Q: What does MACE-MPA-0 (machine-learned potential) give for hexagonal Ti₄GaC₂Se [P6̄m2, No. 187]?
A: The lowest optical phonon at the zone centre (negative if imaginary) is 96.75 cm⁻¹.